Computed values

Within r2SCAN, AuPd<sub>3</sub>Si<sub>4</sub>Y<sub>2</sub> (P-4m2) is found to have a 4d-projected electron count per Y site in the occupied bands of 2.1, a DOS-weighted average of E − E<sub>F</sub> over occupied Y 4d states of -2.67 eV, a 4d-projected electron count per Pd site in the occupied bands of 9.3, a DOS-weighted average of E − E<sub>F</sub> over occupied Pd 4d states of -3.85 eV, a 5d-projected electron count per Au site in the occupied bands of 9.5 and a DOS-weighted average of E − E<sub>F</sub> over occupied Au 5d states of -5.84 eV.